Q: What does r2SCAN give for V$_7$Nb$_7$Ta$_7$C$_{12}$P$_2$ (space group R3) (widely separated impurity pair)?
A: The density of states within about 0.4 eV of the Fermi level is 0.471 states/eV per atom.

Q: What does PET-OMat-S+D3(BJ) (machine-learned potential) give for AuCuCaSiSe$_4$ (space group C2)?
A: The bulk modulus is 42 GPa.

Q: What does PBEsol give for strontium substituting for rubidium in PtRb$_2$H$_6$ (space group Fm$\bar{3}$m) (1/16 substitution) (remark: doubtful: the moment doesn't fit the electron count, so bands are partly filled on this k-mesh)?
A: The net spin moment of the cell is 0.777 μB and the largest spin moment on one atom is 0.023 μB.

Task: estimate the PBEsol result for Nb substituting for Ta in Tl3TaS4 (space group I-43m) (1 in 4).
Answer: substitution energy 0.1 eV

Task: estimate the PBEsol result for a neutral Cd interstitial in Mg2CdZnSe4 (space group Cm) (32-atom cell, from the pure elements).
Answer: defect formation energy 2.0 eV

Task: estimate the HISS+SOC result for Ge substituting for Al in NbWAlC (space group P-3m1) (1 in 8).
Answer: density of states within about 0.4 eV of the Fermi level 0.346 states/eV per atom

Q: What does r2SCAN give for Ge substituting for Ga (14-fold site) in YRuGa3 (space group Pm-3m) (1 in 18)?
A: The substitution energy is -0.3 eV.

Q: What does r2SCAN+rVV10 give for the neutral rubidium vacancy in ZnRb$_2$Po$_2$ (space group Ibam) (30-atom cell, chemical potentials of the pure elements)?
A: The defect formation energy is 3.1 eV.